Calculated properties

[r2SCAN] V2NiGa (No. 71): net spin moment = 0.00 μ_B/atom
[r2SCAN] CaAu4Cd2 (I4/mmm): net spin moment = 0.00 μ_B/atom
[r²SCAN+U] Mn3Fe4(PO4)6 (No. 2): net spin moment = 0.00 μ_B/atom
[r2SCAN] Cu6SnMoS8 (No. 216): net spin moment = 0.00 μ_B/atom
[PBEsol] CoNiSi4 (R-3m): net spin moment = 0.00 μ_B/atom
[r²SCAN+rVV10] NaLi2ErI6 (C2) (remark: 4f moments left out): net spin moment = 0.00 μ_B/atom
[r2SCAN] V6GaC4 (No. 63): net spin moment = 0.00 μ_B/atom
[HSE06+D3] LaCuOS (lanthanum copper oxysulfide) (No. 129): net spin moment = 0.00 μ_B/atom